First-principles data

- AlAsGa₂P₂ (space group I4/mmm, No. 139): DFT-r2SCAN bulk modulus 95 GPa
- Ag₂BaGa₃ (space group P6/mmm, No. 191): SevenNet-l3i5 (machine-learned potential) bulk modulus 46 GPa
- BeSnPAs (space group Cc): DFT-HSE06 bulk modulus 75 GPa
- As₄BeCdGe₂ (space group I-4, No. 82): MACE-MPA-0 (machine-learned potential) bulk modulus 63 GPa
- VRu3 (space group Pm-3m): DFT-HSE06 bulk modulus 322 GPa
- ordered In₀.₇₅Ga₀.₂₅P (space group I-42m, No. 121), lattice parameters set to In₃GaAs₄ values: PET-OMat-S+D3(BJ) (machine-learned potential) bulk modulus 36 GPa
- LiHg2GaSe4 (space group I-4): PET-OMat-S+D3(BJ) (machine-learned potential) bulk modulus 43 GPa
- calcium astatide (space group P-3m1, No. 164): r2SCAN+D3(BJ) bulk modulus 13 GPa
- AsGaIn₃N₃ (space group P3m1, No. 156): DFT-r2SCAN bulk modulus 108 GPa
- Al₆MoNb (space group P4/mmm, No. 123): MACE-MPA-0 (machine-learned potential) bulk modulus 158 GPa
- Co4CuIn3 (space group P3m1): MACE-MPA-0 (machine-learned potential) bulk modulus 94 GPa
- CdPt₂Sc (space group P4/mmm, No. 123): MACE-MPA-0 (machine-learned potential) bulk modulus 136 GPa